First-principles data

| Compound | Symmetry | Case | Functional | Remark | Result |
|---|---|---|---|---|---|
| clean Si(001)-2×1, with its top two layers of Ge | - | neutral Sn atom on Si's site, 2.36 nm² cell | rev-vdW-DF2//r²SCAN+rVV10 | r2SCAN+rVV10 missed its lab check; includes a rearrangement of the surface | segregation energy to the 3rd atomic layer from the 9th, under a dimer row (negative = energetically favored) -0.37 eV |
| Ru(0001) fully covered with fcc-site H | - | N atom (bonded to 3 Ru of the surface) of adsorbed atomic N, adsorbed at a surface density of 0.99 × 10¹⁴ per cm² | PBEsol ΔSCF on r²SCAN+rVV10 geometries | not checked against measurements; at best metastable, as a reacted form is lower; a bond of the surface opens | nitrogen 1s core-electron binding energy shift (ΔCEBE) from N bonded to 3 H in gaseous NH3, after addition of the work function of the surface without adsorbate -3.67 eV |
| a rearranged form of fluorinated monoclinic HfO2(-111), with F, after replacing 4.6 O per nm² by 2 F each | - | 1.31 nm² cell | r²SCAN+rVV10 | a rebuilt layer, which a real surface needn't reach; from a provisional projection | arithmetic mean of the F-Hf ICOHP over added F atoms bonded to 2 Hf -4.13 eV; mean ICOBI per F–Hf bond, added F with 2 Hf neighbors 0.42 |
| CuAuSn | I4/mmm | (111) top surface, current in that plane and perpendicular to [1-10], single crystal with fully diffuse surfaces | r²SCAN + a Boltzmann size-effect model | not checked against measurements; its bulk resistivity comes from a calculation that missed its lab check | ρ_film (5 nm, 295 K) 29.8 micro-ohm cm; ρ_film (10 nm, 295 K) 22.6 micro-ohm cm; ρ_film (20 nm, 295 K) 18.9 micro-ohm cm |
| bare AlN(10-10) surface | - | surface Al atom (bonded to 3 N, and to C of the adsorbate; 0.1 Å above the adsorbate-free surface's top heavy atom; one of 2 alike) beside reacted GaMe3 (split into CH3Ga (on Al and N) and 2 × CH3 (on Al)), adsorbed at a surface density of 1.08 × 10¹⁴ per cm² | PBEsol ΔSCF on r²SCAN+rVV10 geometries | its lab check passed, but had no case like this; its calibration, in a metal, may not carry over; other products may be lower | Al 2p3/2 core-level binding energy (CLBE, from the surface's pre-adsorption vacuum level, aligned to one measured peak) 77.44 eV |
| wurtzite ZnO with Be on 8.33% of the cation sites | - | (0001) film at 0% biaxial strain, one quasi-random Zn44Be4O48 cell | r²SCAN+rVV10 | - | V/N_cation 22.41 Å³; axial ratio 1.612; average internal cell parameter u, in units of c 0.3795; mean in-plane stress (tensile positive) 0.0 GPa |
| amorphous In-Zn oxide (In:Zn = 1:1) | - | O atom (bonded to 2 In and 2 Zn; 2.98 Å from the defect) at an O vacancy (charge +2; the missing O was bonded to 2 In and 1 Zn; nearest metals In at 2.0 Å, In at 2.1 Å, Zn at 2.8 Å, Zn at 3.3 Å and Zn at 3.5 Å) | LAK on r²SCAN geometries | such values missed their lab check; a learned potential made the glass | ¹⁷O NMR quadrupolar coupling parameter C_Q -2.02 MHz |
| reaction CH3NH(a) → CH3N(a) + H(a) on IrSi(011), Si termination, b < a < c axis convention | - | - | RPBE//rev-vdW-DF2 | - | activation energy (Ea) relative to the adsorbed reactant state 1.72 eV |
| hydrogenated a-C containing 36 atom % H (C96H54 supercell) | - | one CH4 molecule, at one supercell's bottleneck, with a closest H–H contact of 1.74 Å and its centre 1.65 Å from the nearest atom of the empty host | rev-vdW-DF2 on r²SCAN+rVV10 geometries | not checked against measurements; the glass is a bond-switching model | permeation barrier (highest point on the lowest-barrier path through the glass, relative to the free gas) 2.20 eV; diffusion barrier (highest point on the lowest-barrier path through the glass, relative to the lowest-energy site) 2.63 eV |
| gas-phase reaction MgBr → Mg + Br | - | - | ωB97M-V//PBE0-D3(BJ) | not checked against measurements | DH_298 (bond dissociation enthalpy) 233.5 kJ mol⁻¹; G(products) − G(reactants) at 298 K and 1 bar 210 kJ mol⁻¹; G(products) − G(reactants) at 500 K and 1 bar 194 kJ mol⁻¹; G(products) − G(reactants) at 700 K and 1 bar 177 kJ mol⁻¹ |
| surface-bound NO on the (111) facet of molybdenum | - | slab cell with a surface area of 1.2 nm² | RPBE//rev-vdW-DF2 | at best metastable in rev-vdW-DF2 | ΔE_ads per adsorbate (mean, 6.7 nm^-2, negative = exothermic) -2.61 eV |
| HfCl4 adsorbed on chlorinated α-Al2O3(0001), with 5.1 terminal Cl and 5.1 bridging OH per nm² | - | adsorbed as the whole molecule, 0.73 per square nanometre | ωB97M-V//r²SCAN+rVV10 | not checked against measurements | ΔE_ads (negative means binding) -0.42 eV |
| β-Si3N4 | P63/m | C on Si's site next to Hf on Si's site, charge 0, C1 but nearly Cs symmetry, local vibrational mode: the 2nd highest of 2 | DFT-r2SCAN | may lie within the host's longitudinal optical band | fraction of the mode's kinetic energy localized on the defect's C atom 0.54; fractional contribution to the mode's kinetic energy from the larger contributor of 2 nitrogen atoms 1.40 Å from the defect's carbon 0.11; fraction of the mode's kinetic energy on an N atom 1.40 Å from the defect's C (smaller fraction of 2 such atoms) 0.11; angle of the mode eigenvector to the crystallographic c axis at the defect's carbon atom 1 degrees |
| AlSb | F-43m | intrinsic stacking fault on (111) | HSE06 on r²SCAN geometries | - | change in electron potential energy across the fault in the direction of the cation face 0.008 eV |
| adsorbed tantalum cluster of 6 atoms on single-layer MoS2 | - | most stable configuration found, no reaction with the surface | r²SCAN+rVV10 | this method missed its lab check; rests on an intact structure that is metastable against reacting with the surface | energy gain per atom on clustering of isolated adatoms (positive if clustering is favorable) 2.68 eV; energy cost of splitting off one atom as an isolated adatom 3.99 eV; energy per metal atom referenced to the bulk phase of the metal 2.54 eV; binding energy per atom relative to free atoms (positive = bound) 5.76 eV; fragmentation energy into adsorbed clusters of 3 and 3 atoms 3.86 eV |
| gas-phase reaction SiCl2I2 → SiCl2 + I2 | - | - | RPBE//PBE0-D3(BJ) | the same calculation in ωB97M-V missed its lab check on main-group barriers | enthalpy barrier at 298 K for one step 253.2 kJ mol⁻¹ |
| the reaction RhCl3* + Si* → RhCl2* + SiCl* on Si-terminated MnP-type RhSi(011) (axes b < a < c) | - | - | harmonic transition-state theory on RPBE//rev-vdW-DF2 | the saddle has no imaginary mode on a rigid slab; the barrier may be too low, as DFT didn't follow the whole path | log10 k_fwd (s⁻¹ per site, unit coverages) at 200 °C 9.8; log10 k_fwd (s⁻¹ per site, unit coverages) at 300 °C 10.3; log10 k_fwd (s⁻¹ per site, unit coverages) at 400 °C 10.6; common logarithm of the rate constant of the back reaction in s⁻¹ per site, at 300 °C and unit coverages 5.3 |
| amorphous TiO2 with 4.1 OH per nm² | - | pyridine adsorbed, 1.46 nm² cell, gas at 10 Pa | transition-state theory on rev-vdW-DF2//r²SCAN+rVV10 | not checked against measurements; one patch of a glass that a learned potential made | log₁₀ of the equilibrium fractional surface coverage of the undissociated molecule at 250 °C, reactions excluded -2.2 |
| PtAl | P213 | randomly placed Pt atoms on Al sites, 6.2 per 100 lattice sites, or 12% of the Al sites | r²SCAN on PBEsol geometries | - | N(EF) 0.33 states/(eV atom) |
| cleavage of an isolated C(OH)⁺ ion into OH⁺ and a neutral carbon atom | - | - | ωB97M-V//ωB97X-D3(BJ) | not checked against measurements | dissociation energy at 0 K 10.65 eV |
| Ti(HN(CH3)2)(N(CH3)2)2Cp(NH) adsorbed on N/Ti-terminated TiN(100) | - | - | RPBE//rev-vdW-DF2 | the same calculation in rev-vdW-DF2 missed its lab check | formation energy referenced to solid Ti and gas-phase CH4, NH3 and H2 12.62 eV |
| gaseous FeO(OH) | - | name: hydroxooxoiron | ωB97M-V//ωB97X-D3(BJ) | not checked against measurements; the double hybrid and the other functionals disagree; a ground state's spin is unsure | adiabatic ionisation potential (AIP) 9.76 eV |
| aqueous conversion of [Cu(HPO4)(H2O)4] (square pyramidal, doublet, ligand bound by 1 phosphoryl O, protonated at phosphoryl O) to [Cu(HPO4)(H2O)4] (octahedral, doublet, ligand bound by 2 phosphoryl O, protonated at phosphoryl O) | - | ligand, in any protonation state: phosphate | LC-ωPBE-D3(BJ)/SMD//B3LYP-D4 with no outer waters | not checked against measurements | ΔG°(25 °C) 4.3 kJ mol⁻¹ |
| F adatom on Co(0001) | - | - | r²SCAN+rVV10 | not checked against measurements | energy change on adsorbing an isolated atom on the surface (negative if bound) -4.531 eV |
| bare RuAl(110) surface | - | Ru atom (bonded to 6 C, and to Al of the surface) of intact adsorbed (benzene)(1,3-cyclohexadiene)ruthenium, adsorbed at a surface density of 1.00 × 10¹⁴ per cm² | PBEsol ΔSCF on r²SCAN+rVV10 geometries | its lab check passed, but had no case like this; partly dissociated, with a bond stretched by over 18%; at best metastable, as a reacted form is lower; less sure for a transition metal in a compound | ruthenium 3d5/2 core-electron binding energy shift (ΔCEBE) from the same level in the substrate 1.33 eV |
| product complex for the gas-phase silylation reaction Rh(CH2CHCH2)3 + SiHCl3 → Rh(CH2CHCH2)2(SiCl3) + CH3CHCH2 | - | spin-zero state | ωB97M-V//ωB97X-D3(BJ) | not checked against measurements | enthalpy relative to the separated reactants at 298 K -126.9 kJ mol⁻¹ |
| the reaction CH2CHC(O)CHCHCHCH* + O* → CH2CHC(O)CHCHCHC* + OH* on Ni(111) | - | - | r²SCAN+rVV10//rev-vdW-DF2 | the same calculation in rev-vdW-DF2 missed its lab check; close to its periodic image, so may depend on the cell's size | energy barrier measured from the isolated adsorbed reactants 1.22 eV |
| tetragonal (P42/nmc) ZrO2 with Gd on 6.25% of the cation sites and compensating vacancies on 1.56% of the O sites | - | clamped to the polar phase's (111) plane at +1% biaxial strain, in its own lowest orientation, one quasi-random Zr30Gd2O63 cell | DFT-PBEsol | the same calculation in r2SCAN+rVV10 missed its lab check | mean strain-clamped static permittivity, electronic plus ionic 52.2; static ε^S33 in the film frame, fourfold axis at ~55° to the film normal 33.6; smallest principal static relative permittivity, strain-clamped 21.8; middle eigenvalue of the static dielectric tensor at fixed strain 42.6; highest principal static k value at fixed strain 92.1 |
| SiO2 on the {0001} faces of 4H-SiC (structural model 4) | - | mean line of the regular C atoms inside the 4H-SiC in a stack | PBEsol ΔSCF on HSE06 geometries | one small model of the interface | C 1s XPS peak position in binding energy (4H-SiC VBM at zero, calibrated to one measured peak) 282.25 eV |
| the gas-phase ion-pair formation e⁻ + ZnCl(acac) → ZnCl⁻ + acac⁺ (rearranged) + e⁻ | - | acac: acetylacetonato | r²SCAN-D4//ωB97X-D3(BJ) | not checked against measurements | Eth (thermochemical, 0 K) 10.45 eV |
| the gas-phase ion-pair formation e⁻ + IrCp(CO)(py) → Ir(CO)(py)⁺ + Cp⁻ + e⁻ | - | py: pyridine | r²SCAN-D4//ωB97X-D3(BJ) | not checked against measurements | Eth (thermochemical, 0 K) 8.53 eV |
| gas-phase dissociative ionization e⁻ + Ru(CO)(CNMe) → Ru(CNMe) + CO⁺ + 2 e⁻ | - | CNMe: methyl isocyanide | ωB97M-V//ωB97X-D3(BJ) | not checked against measurements; a ground state's spin is unsure | Eth (thermochemical, 0 K) 15.89 eV |